{"formula": "the reaction HCN* → CH* + N* on Rh(111) precovered with 2.0 CN per nm²", "case": "1.01 nm² cell", "xc": "RPBE//rev-vdW-DF2", "activation barrier from the adsorbed reactant [eV]": 0.89, "reverse activation barrier from the separately adsorbed products [eV]": 1.51, "energy of the transition state less that on the clean surface, both relative to the gas [eV]": 0.02}
{"formula": "MoCl5(a) → MoCl4(a) + Cl(a) on the Mo(110) surface with a preadsorbed boron density of 23.2 atoms/nm²", "case": "1.12 nm² cell", "xc": "optB88-vdW//rev-vdW-DF2", "remark": "the same calculation in rev-vdW-DF2 missed its lab check on clean surfaces' barriers; the saddle is mainly another motion than the bond's breaking; further bonds break past the saddle", "activation barrier from the adsorbed reactant [eV]": 0.24, "energy of the transition state relative to the gas-phase reactant [eV]": -1.16}
{"formula": "reaction Ru(EtCp)2* → Ru(cyclo[C(CHCH3)CHCHCHCH])(EtCp)* + H* on Al-terminated RuAl(100)", "xc": "rev-vdW-DF2", "remark": "this method missed its lab check", "activation barrier from the adsorbed reactant [eV]": 1.18, "energy of the transition state relative to the gas-phase reactant [eV]": 0.44}
{"formula": "reaction Si2H6* → 2 SiH3* on Si-terminated tetragonal MoSi2(112) precovered with 12.1 O per nm²", "case": "1.24 nm² cell", "xc": "rev-vdW-DF2", "remark": "this method missed its lab check on clean surfaces' barriers; the surface itself rearranges; the layer has a lower arrangement that the search missed; the layer rearranges into a lower form than its reference; may include a further rebuilding of the surface; only an estimate, as no saddle converged", "activation barrier from the adsorbed reactant [eV]": 2.11, "reverse activation barrier from the separately adsorbed products [eV]": 2.00}